Formula  Symmetry  Case  Method  Remark  Result
amorphous phase of In-Ga-Zn-O with 4:1:1 cation stoichiometry  -  O atom (neighbours Zn at 1.97 Å (which has 4 O), In at 2.10 Å (5 O), In at 2.10 Å (5 O), In at 2.38 Å (4 O); 2.32 Å from the defect) at an O vacancy holding two H (charge 0; as two H on metals; the missing O was bonded to 3 In; nearest metals In at 2.1 Å, In at 2.2 Å, In at 2.2 Å, In at 3.0 Å and In at 3.4 Å)  r2SCAN  such values missed their lab check; a learned potential made the glass  C_Q(¹⁷O) 3.23 MHz; quadrupole asymmetry parameter η 0.62
alpha-quartz silicon(IV) oxide  P3_221  complex formed by an O interstitial and Zr replacing Si, total spin moment of 1 μB in the +1 charge state and 0 μB in the 0 charge state  r2SCAN + one-dimensional multiphonon theory with HSE06 coupling  it has rearranged away from the named sites; one vibration describes it poorly; from an extrapolated curve; such values missed their lab check badly, and real capture can be far faster  hole capture cross section by direct multiphonon emission at 300 K for the defect in charge state 0 1.8e-17 cm²
thermal ALD of Ir on Ir(211) from Ir(acac)3, then Si2H6  -  doses: 10 Pa for 2 s then 100 Pa for 10 s, with 5 s purges, acac: acetylacetonate  a mean-field microkinetic model on rev-vdW-DF2 (worse than guessing on published processes)  this model missed its lab check; every site acts as a step edge in the model; the model has no sink for the precursor's carbon, so any that stays limits growth; no growth of Ir, with solid Ir3Si5 favoured; that may be false, as this functional puts deposition too far uphill  net Ir GPC at 100 °C 0.00 atoms/nm²; net Ir GPC at 200 °C 0.00 atoms/nm²; net Ir GPC at 300 °C 0.00 atoms/nm²; net Ir GPC at 400 °C 0.00 atoms/nm²
fluorinated monoclinic HfO2(001) with 7.6 × 10¹⁴ bridging F atoms/cm²  -  Cl atom (bonded to Al, and to Hf of the surface; one of 2 alike) of intact adsorbed AlCl3, adsorption density 0.95 nm⁻²  PBEsol ΔSCF on r2SCAN+rVV10 geometries  not checked against measurements; one of several forms of this termination; the surface is metastable, as it has a lower form  Cl 2p3/2 BE shift (reference: Cl attached to Al in AlCl3 vapor) -1.63 eV
oxygen vacancy in amorphous Sn–Zn–O (Sn:Zn = 2:1)  -  average over sites  HISS + transition-state theory with r2SCAN prefactors  a learned potential made the glass; not checked against measurements  lg(k/s⁻¹) of lowest-barrier vacancy hopping at 100 °C in charge state +2 1.9; lg(k/s⁻¹) of lowest-barrier vacancy hopping at 250 °C in charge state +2 5.2; lg(k/s⁻¹) of lowest-barrier vacancy hopping at 400 °C in charge state +2 7.0
amorphous In-Ga oxide (In:Ga = 2:1)  -  Ga atom (bonded to 4 O; 2.64 Å from the defect) at interstitial H (charge +1; as a hydroxyl; nearest metals In at 2.5 Å, In at 2.6 Å, Ga at 2.6 Å, In at 3.0 Å and In at 3.3 Å)  LAK on r2SCAN geometries  such values missed their lab check; a learned potential made the glass  nuclear quadrupole coupling constant C_Q of ⁷¹Ga 5.8 MHz
SiC  F-43m  B on Si's site at the Si core of the 30° Shockley partial, Burgers vector 1/6⟨112⟩, line along ⟨110⟩, glide plane (111), core structure: glide set, with its core atoms paired along the line, one defect per 12.3 Å of line  r2SCAN  -  nearest-neighbor distance of B in bulk, q = -1 1.77 angstrom; net charge on the boron atom from Löwdin population analysis, for the bulk defect with total charge -1 0.10 e
diamond cubic elemental silicon  Fd-3m  Ir substitutional, total spin moment of 0 μB in the +1 charge state and 1 μB in the 0 charge state  DD-r2SCAN  such barriers missed their lab check, and real ones can be far lower  Marcus barrier for electron capture in charge state +1 0.32 eV; Marcus activation energy for hole capture by the defect in charge state 0 0.35 eV